## monoclinic Mg2Nb2O7 (C2/m, No. 12)
DFT-r2SCAN results
ratio of bulk to shear moduli (K/G): 3.97
speed of sound (longitudinal): 6.17 km s⁻¹
speed of sound (transverse waves): 2.68 km s⁻¹
average elastic wave velocity vm: 3.02 km s⁻¹
Debye temperature (ΘD): 378 K
minimum lattice thermal conductivity κ_min: 1.1 W/(m·K)

## triclinic Cs2HgZn2H6 (P-1, No. 2)
r2SCAN shifted to the HSE06 gap results
principal refractive index at 589 nm (34° from a): 1.86
index of refraction at 42° to the b-axis for a wavelength of 589 nm: 1.91
589 nm refractive index for polarization 52° off the c-axis: 1.94